Calculated properties

Q: What does MS-PBEl give for the silver germanide Ag2Ge3 in #194 (remark: doubtful)?
A: The electronic density of states near the Fermi level (within about 0.2 eV) is 0.472 states/eV per atom.

Q: What does r2SCAN+D3(BJ) give for Cd4SnSe5 in I4/mmm?
A: The electronic density of states near the Fermi level (within about 0.2 eV) is 0.121 states/eV per atom.

Q: What does vdW-DF-cx give for the potassium cadmium mercury arsenide KCd2Hg2As3 in #166?
A: The electronic density of states near the Fermi level (within about 0.2 eV) is 0.059 states/eV per atom.

Task: estimate the LDA result for Cu3Au-type PtCu3 (biaxially strained by +2% in the (110) plane, cell otherwise fixed).
Answer: electronic density of states near the Fermi level (within about 0.2 eV) 0.452 states/eV per atom

Q: What does r²SCAN give for the lutetium scandium manganese carbide LuScMn4C4 in #22 (+3.6% (001) biaxial strain)?
A: The electronic density of states near the Fermi level (within about 0.2 eV) is 0.767 states/eV per atom, the energy relative to the unstrained structure is 33.54 meV/atom and the avg. in-plane stress (+ = tension) is 13.43 GPa.

Task: estimate the r²SCAN result for the Co-Ga-Sn compound Co3Ga2Sn2 in #166.
Answer: electronic density of states near the Fermi level (within about 0.2 eV) 0.330 states/eV per atom

Task: estimate the r²SCAN result for HfTaZr2Ge2 in P4mm.
Answer: electronic density of states near the Fermi level (within about 0.2 eV) 0.647 states/eV per atom, VRH shear modulus G 53.87 GPa, VRH-averaged elastic modulus E 143.1 GPa, elastic stiffness coefficient c11 181.6 GPa, elastic stiffness coefficient c12 127.7 GPa and elastic stiffness coefficient c13 84.72 GPa

Q: What does r²SCAN give for Nb4Ru5Al in P4/mmm?
A: The electronic density of states near the Fermi level (within about 0.2 eV) is 0.848 states/eV per atom.

Task: estimate the rMS-RPBEl result for Ge3Si4C3 in R3m (+3% uniaxial strain along [11-20]).
Answer: electronic density of states near the Fermi level (within about 0.2 eV) 0.117 states/eV per atom

Q: What does r²SCAN give for Y2ScIrAl3Sn2 in #38 (using the Y2ScIrGa3Sn2 cell parameters)?
A: The electronic density of states near the Fermi level (within about 0.2 eV) is 0.268 states/eV per atom.

Q: What does PBEsol give for the Pd-Cd compound Pd3Cd in #221 (using the Pd3In cell parameters)?
A: The electronic density of states near the Fermi level (within about 0.2 eV) is 0.968 states/eV per atom, the VRH shear modulus G is 41.51 GPa, the VRH-averaged elastic modulus E is 114.6 GPa, the elastic stiffness coefficient c11 is 185.9 GPa, the elastic stiffness coefficient c12 is 145.8 GPa and the elastic stiffness coefficient c44 is 67.32 GPa.

Task: estimate the r²SCAN result for the Pt-Pd compound Pt3Pd4 in #146 (using the Pt3Ni4 cell parameters).
Answer: electronic density of states near the Fermi level (within about 0.2 eV) 1.462 states/eV per atom, VRH shear modulus G 109.7 GPa, VRH-averaged elastic modulus E 306.1 GPa, elastic stiffness coefficient c11 684.6 GPa, elastic stiffness coefficient c12 412.8 GPa and elastic stiffness coefficient c13 371.9 GPa

Task: estimate the PBEsol result for the W-Ru-Cu compound WRuCu in #107.
Answer: electronic density of states near the Fermi level (within about 0.2 eV) 0.925 states/eV per atom and Fermi-surface average of v_F 2.191 10⁵ m/s

Task: estimate the PBEsol result for the Mn-Ni compound Mn4Ni5 in #139 (remark: not the ground state).
Answer: electronic density of states near the Fermi level (within about 0.2 eV) 0.948 states/eV per atom, spin polarization near the Fermi level 62.24 %, VRH shear modulus G 95.18 GPa, VRH-averaged elastic modulus E 245.7 GPa, elastic stiffness coefficient c11 355.2 GPa and elastic stiffness coefficient c12 79.64 GPa

Task: estimate the LAK result for ordered Mg0.25Cd0.25Hg0.5Te in #99.
Answer: electronic density of states near the Fermi level (within about 0.2 eV) 0.462 states/eV per atom

Q: What does PBEsol give for gamma-Nb4N3 in #139 (+6.75% shear, axes [001] and [100])?
A: The electronic density of states near the Fermi level (within about 0.2 eV) is 0.373 states/eV per atom, the energy relative to the unstrained structure is 16.55 meV/atom and the shear stress component is 6.867 GPa.

Task: estimate the LDA result for the Ni-Zn-In compound NiZn2In in #194.
Answer: electronic density of states near the Fermi level (within about 0.2 eV) 0.292 states/eV per atom

Task: estimate the LDA result for FeIr4Si2 in R-3m.
Answer: electronic density of states near the Fermi level (within about 0.2 eV) 0.591 states/eV per atom, spin polarization near the Fermi level -26.18 % and largest on-site spin moment 2.570 μ_B

Q: What does SCAN give for ordered YP0.8Sb0.2 in #166?
A: The electronic density of states near the Fermi level (within about 0.2 eV) is 0.139 states/eV per atom.

Q: What does LDA give for the V-Ir-Zn compound V2Ir3Zn in #123?
A: The electronic density of states near the Fermi level (within about 0.2 eV) is 0.903 states/eV per atom.

Q: What does r²SCAN give for Zr3Fe2Cu in P4/mmm?
A: The electronic density of states near the Fermi level (within about 0.2 eV) is 0.558 states/eV per atom.

Q: What does r2SCAN+rVV10 give for the Ru-Ir-Ni compound Ru3Ir2Ni2 in #166?
A: The electronic density of states near the Fermi level (within about 0.2 eV) is 1.209 states/eV per atom.

Task: estimate the r²SCAN result for palladosilicide (palladium silicide) (-1% (11-20) biaxial strain).
Answer: electronic density of states near the Fermi level (within about 0.2 eV) 0.197 states/eV per atom, energy relative to the unstrained structure 1.320 meV/atom and avg. in-plane stress (+ = tension) -1.546 GPa

Task: estimate the r2SCAN+rVV10 result for Sc4GaSeS2 in #10.
Answer: electronic density of states near the Fermi level (within about 0.2 eV) 0.395 states/eV per atom